| formula | space group | functional | result |
|---|---|---|---|
| Sr3Ag11 | Immm | G0W0 from r2SCAN | inelastic lifetime τ of 2 eV electrons in the G0W0 approximation 6.4 fs; electron IMFP at 2 eV (G0W0) 2.5 nm; electron IMFP at 5 eV (G0W0) 0.6 nm; inelastic lifetime τ of 2 eV holes in the G0W0 approximation 6.4 fs; G0W0 hole inelastic mean free path at 2 eV 4.2 nm |
| ZnCu₂SiTe₂Se₂ (10-1) | P1 | r²SCAN | γ_surf 0.38 J/m² |